Simulation summary

| compound | space group | system | method | density of electronic states g(E) within roughly 0.4 eV on either side of the Fermi level [states/eV per atom] |
|---|---|---|---|---|
| Hf2TaMoSi2 (hafnium tantalum molybdenum silicide) | Pmc21, no. 26 | neutral Mo-on-Hf antisite (Mo_Hf) (9-fold site), cell size N_atoms = 24 | HSEsol | 0.285 |